* CrPd3Co2O6 (C2/m, no. 12): PET-OMat-S (machine-learned potential) atomic volume 11 A^3/atom
* WGeSi (I4mm, no. 107): LAK ΔE_f 0.0 eV/atom
* LiLuO2 (R-3m, no. 166): GGA-PBE atomic volume 12 A^3/atom
* 1T-HfSe2 (P-3m1), +3.6% shear strain between [11-20] and [0001]: r2SCAN+rVV10 orientationally averaged effective hole mass (harmonic average) 0.348 m_e